Computed values

Calculations on NbMoS₂Se₂ (space group P3m1) (-3.6% biaxial strain in the (0001) plane) with GFN1-xTB (tight binding) (remark: doubtful: it relaxed to a cell whose proportions differ from the given one's by over 8%) yield a mean atomic volume of 16.8 Å³ per atom. Calculations on MgZnO₂ (space group Pm) (-2% biaxial strain in the (010) plane) with rigid-ion Morse (force field) yield a mean atomic volume of 11.7 Å³ per atom.